Calculated properties

crystal & case & method & remark & surface stress component parallel to the 5.90 Å lattice vector (positive = tensile) [N/m] & surface stress τ transverse to the 5.90 Å unit-cell edge (τ > 0 tensile) [N/m] & magnitude of the surface shear stress along the 5.90 Å cell edge [N/m] \\
\hline
freestanding rutile-type TiO$_{2}$ (P42/mnm) nanosheet with (110) faces and a thickness of 4 cation layers & 2 by 1 cell, each surface having taken up 4 H$_{2}$O for every 38 Å² & r2SCAN+rVV10 & not checked against measurements & 0.34 & -0.07 & 0.00 \\